Task: estimate the PBE0-D3(BJ)//ωB97X-D3(BJ) result for the gas-phase oxidative addition of CH$_{4}$ to RhCl(CO)$_{2}$ to form RhH(CH$_{3}$)Cl(CO)$_{2}$ (remark: the same calculation in ωB97M-V missed its lab check on transition metals' reaction enthalpies).
Answer: reaction enthalpy at 298 K 53.9 kJ/mol

Q: What does RPBE//r2SCAN+rVV10 give for the etch step *WCl5 + *Cl → WCl6(g) (the W is an adatom, and takes Cl from the terrace) on W(110) whose terrace holds 0.9 Cl atoms per nm² (1.13 nm² surface cell) (remark: not checked against measurements; the initial surface has a lower form)?
A: The reaction energy (to the separated products) is 4.38 eV and the reaction energy (to the adsorbed product in its lowest form found) is 2.86 eV.